Calculated properties

Task: estimate the r2SCAN+rVV10 result for a full inhibitor layer of (dimethylamino)dimethyl(3,3,3-trifluoropropyl)silane (bound by SiMe2(C2H4CF3)(NMe2) → SiC6H13NF3* + CH3*) on bare (110) face of tungsten (1.48 nm² cell, 1.3 molecules per nm²) (remark: this form may be reached only by further steps).
Answer: diameter of the widest opening once the most weakly held molecule is removed 6.1 Å, fraction of the surface covered by the molecules' van der Waals spheres 0.82, diameter of the widest opening 2.2 Å and mean height of the molecules' top atoms above the surface 6.5 Å

Q: What does r2SCAN+rVV10 give for the reaction MoO(OH)(acac)2* + H2 → MoHO(acac)2* + H2O on AlN(0001), with NH2 on three in four of the top Al atoms and NH3 on the rest, carrying the product of N-H* + MoO2(acac)2 → N-MoO(OH)(acac)2* (1.00 nm² cell) (remark: the polar slab has an unscreened field; the precursor's own reaction is doubtful; the reference surface relaxed to a lower form)?
A: The length of the new Mo-H bond in the product is 1.72 Å.

Task: estimate the r2SCAN+rVV10 result for tris(acetylacetonato)iridium adsorbed on bare TiN(100) surface (1.78 nm² cell) (remark: the adsorbed molecule has a nearly broken bond).
Answer: change in the cell's dipole moment on adsorption (positive if its positive end points outward) 0.23 e Å, change in work function on adsorption -0.26 eV, zero-point correction to the adsorption energy -0.10 eV and harmonic entropy of adsorption (250 °C, 1 bar) -271 J/(mol K)

Q: What does transition-state theory on r2SCAN+rVV10 give for the reaction Si-H* + RuCp2 → Si-Ru(C5H5)* + CpH (RuCp2 = bis(cyclopentadienyl)ruthenium) on Si(100)-(2×1), with one NH2 and one H on each dimer, and every NH2 on the same side of the row (1.18 nm² cell, gas at 10 Pa) (remark: this method missed its lab check on sticking probabilities)?
A: The log10 of the net rate per site in s⁻¹, ignoring competing reactions (150 °C) is -18.5, the log10 of the net rate per site in s⁻¹, ignoring competing reactions (250 °C) is -14.8, the log10 of the net rate per site in s⁻¹, ignoring competing reactions (350 °C) is -12.2 and the log10 of the net rate per site in s⁻¹, ignoring competing reactions (450 °C) is -10.4.

Task: estimate the transition-state theory on optB88-vdW//r2SCAN+rVV10 result for MoO2Cl2 adsorbed on a full inhibitor layer of (dimethylamino)trimethylsilane (bound by SiMe3(NMe2) → SiC5H14N* + ½ H2; 2.0 per nm²), less one molecule per cell, on clean β-Mo2N-type tetragonal W2N(001) (1.46 nm² cell, gas at 10 Pa) (remark: not checked against measurements; a better pose may have been missed; its electronic state is in doubt; the slab has a lower form; with estimated vibrations).
Answer: log10 of the equilibrium fractional coverage by the intact molecule, ignoring reactions (400 °C) 0.0

Task: estimate the transition-state theory on r2SCAN+rVV10 result for the reaction O-H* + HfCp(NMe2)3 → O-Hf(C5H5)(NMe2)2* + HNMe2 (HfCp(NMe2)3 = (cyclopentadienyl)tris(dimethylamido)hafnium) at a full inhibitor layer of octylphosphonic acid (bound by OctPO3H2 + OH* → PC8H17O3* + H* + H2O; 5.0 per nm²) on amorphous HfO2 with 6.7 OH/nm² (1.19 nm² cell, gas at 10 Pa) (remark: not checked against measurements; a structure isn't fully relaxed; from a constrained structure, not a true saddle; one patch of a glass that a learned potential made; the final products' energy is unknown; the reference layer relaxed to a lower form; with estimated vibrations).
Answer: log10 of the net rate per site in s⁻¹, ignoring competing reactions (150 °C) -210.0, log10 of the net rate per site in s⁻¹, ignoring competing reactions (250 °C) -171.2 and log10 of the net rate per site in s⁻¹, ignoring competing reactions (350 °C) -144.9

Task: estimate the transition-state theory on rev-vdW-DF2//r2SCAN+rVV10 result for the reaction Ru(tmm)(CO)3 → Ru(CO)3* + tmm* (Ru(tmm)(CO)3 = tricarbonyl(trimethylenemethane)ruthenium) at a full inhibitor layer of octylphosphonic acid (bound by OctPO3H2 → PC8H18O3* + ½ H2; 5.4 per nm²) on bare (111) face of copper (1.48 nm² cell, gas at 10 Pa) (remark: not checked against measurements; a structure isn't fully relaxed; a surface atom is drawn up, over an unknown barrier; from a constrained structure, not a true saddle; its electronic state is in doubt; the inhibitors move aside, over an unknown barrier; with estimated vibrations).
Answer: Arrhenius activation energy of the reaction from the adsorbed state (250 °C) 4.48 eV, log10 of the rate constant of the reaction from the adsorbed state in s⁻¹ (250 °C) -29.9 and log10 of the reaction probability per collision (250 °C) -45.9

Task: estimate the r2SCAN+rVV10 result for the reaction MoCl5 → MoCl4* + Cl* on amorphous Al2O3 with 7.2 × 10¹⁴ F atoms/cm² (1.11 nm² cell) (remark: one patch of a glass that a learned potential made; the slab has a lower form).
Answer: length of the new Mo-F bond in the product 2.11 Å and length of the new Cl-Al bond in the product 2.24 Å

Q: What does transition-state theory on rev-vdW-DF2//r2SCAN+rVV10 give for the reaction MoCl5 → MoCl4* + Cl* at a full inhibitor layer of octylphosphonic acid (bound by OctPO3H2 → PC8H18O3* + ½ H2; 5.9 per nm²), less one molecule per cell, on bare Mo(110) (1.54 nm² cell, gas at 10 Pa) (remark: not checked against measurements; each molecule is taken to wait as the bound ion; from a constrained structure, not a true saddle; the adsorbed precursor is ionized, so this holds only at about one per cell; the reference layer relaxed to a lower form; the top may be a constrained point on the way into the layer; with estimated vibrations)?
A: The log10 of the rate constant of the reaction from the adsorbed state in s⁻¹ (400 °C) is -5.9.

Task: estimate the ωB97M-V//r2SCAN+rVV10 result for the reaction O-H* + Ru(tmm)(CO)3 → O-Ru(CO)3(tmm·H)* (Ru(tmm)(CO)3 = tricarbonyl(trimethylenemethane)ruthenium) on GaN(0001) with 3/4 ML OH and 1/4 ML H2O on the top-layer Ga atoms (1.05 nm² cell) (remark: r2SCAN+rVV10 missed its lab check on barriers; other bonds change too; the polar slab has an unscreened field; the slab has a lower form).
Answer: activation barrier (from the adsorbed state) 1.28 eV and transition-state energy (relative to the separated reactants) 0.75 eV

Task: estimate the transition-state theory on rev-vdW-DF2//r2SCAN+rVV10 result for the reaction Ru(tmm)(CO)3 → Ru(tmm)(CO)2* + CO* (Ru(tmm)(CO)3 = tricarbonyl(trimethylenemethane)ruthenium) at a full inhibitor layer of pinacolborane (bound by HBpin → BC6H12O2* + ½ H2; 2.5 per nm²), less one molecule per cell, on bare Ru(0001) (1.57 nm² cell, gas at 10 Pa) (remark: not checked against measurements; from a constrained structure, not a true saddle; the product can fall back, so it assumes a further step that takes 1 s; with estimated vibrations).
Answer: log10 of the net rate per site in s⁻¹, ignoring competing reactions (150 °C) 2.3, log10 of the net rate per site in s⁻¹, ignoring competing reactions (250 °C) 1.9 and log10 of the net rate per site in s⁻¹, ignoring competing reactions (350 °C) 1.6

Q: What does transition-state theory on r2SCAN+rVV10 give for the reaction Cl* + Hf(NEtMe)4 → NEtMe* + HfCl(NEtMe)3 (Hf(NEtMe)4 = tetrakis(ethylmethylamido)hafnium) on (0001) face of beta-Si3N4 with a mixed termination of 6.0 Cl and 6.0 NH per square nanometre (1.50 nm² cell, gas at 10 Pa) (remark: this method missed its lab check on sticking probabilities)?
A: The log10 of the net rate per site in s⁻¹, ignoring competing reactions (150 °C) is -29.0, the log10 of the net rate per site in s⁻¹, ignoring competing reactions (250 °C) is -24.7, the log10 of the net rate per site in s⁻¹, ignoring competing reactions (350 °C) is -21.7 and the log10 of the net rate per site in s⁻¹, ignoring competing reactions (450 °C) is -19.6.

Q: What does transition-state theory on optB88-vdW//r2SCAN+rVV10 give for the reaction O-H* + Ru(EtCp)2 → O-Ru(EtCp)* + EtCpH (Ru(EtCp)2 = bis(ethylcyclopentadienyl)ruthenium) at a full inhibitor layer of butanethiol (bound by BuSH + OH* → C4H9S* + H2O; 3.8 per nm²), less one molecule per cell, on disordered RuO2/Ru(0001) with 3.8 OH nm⁻², a stand-in for ruthenium's native oxide (1.57 nm² cell, gas at 10 Pa) (remark: not checked against measurements; a spectator ligand has slipped on or left its metal; an unconfirmed saddle; its electronic state is in doubt; one patch of a glass that a learned potential made; the reference layer relaxed to a lower form; with estimated vibrations)?
A: The log10 of the rate constant of the reaction from the adsorbed state in s⁻¹ (250 °C) is -20.6.

Q: What does RPBE//r2SCAN+rVV10 give for the reaction MoF6 → MoF5* + F* on clean (010) surface of orthorhombic NiSi (Pnma, b < a and b < c) (1.13 nm² cell) (remark: not checked against measurements; the slab has a lower form)?
A: The reaction energy (from the separated reactants to the adsorbed products) is -1.20 eV.

Task: estimate the transition-state theory on HSE06-D3(BJ)//r2SCAN+rVV10 result for the reaction Mo(PhEt)2 → Mo(PhEt)* + PhEt (Mo(PhEt)2 = bis(ethylbenzene)molybdenum) on amorphous WO3 with 4.1 OH per nm² (a model of tungsten's native oxide) (1.46 nm² cell, gas at 10 Pa) (remark: r2SCAN+rVV10 missed its lab check on sticking probabilities; a lower path may exist; an electron probably moves on adsorption; an upper limit; from a constrained structure, not a true saddle; its electronic state is in doubt; one patch of a glass that a learned potential made; the adsorbed molecule is an ion; with estimated vibrations).
Answer: Arrhenius activation energy of the reaction from the adsorbed state (250 °C) 0.92 eV and log10 of the rate constant of the reaction from the adsorbed state in s⁻¹ (250 °C) 2.2

Task: estimate the transition-state theory on HSE06-D3(BJ)//r2SCAN+rVV10 result for MoCl5 adsorbed on a full inhibitor layer of ethanol (bound by EtOH + OH* → C2H5O* + H2O; 4.5 per nm²), less one molecule per cell, on hydroxylated m-ZrO2(-111) slab carrying 4.5 bridging OH per nm² (1.33 nm² cell) (remark: not checked against measurements; with estimated vibrations).
Answer: Arrhenius activation energy of molecular desorption (400 °C) 1.94 eV, log10 of the rate constant of molecular desorption in s⁻¹ (250 °C) -1.0, log10 of the rate constant of molecular desorption in s⁻¹ (400 °C) 3.2 and log10 of the rate constant of molecular desorption in s⁻¹ (550 °C) 5.9